DFT results

Sc3MgAl (space group Cmcm), (010) face | r²SCAN | adsorption energy of intact CH4 (r²SCAN): -0.12 eV
B27 hafnium monoboride, (101) face | r²SCAN | adsorption energy of intact CH4 (r²SCAN): -0.25 eV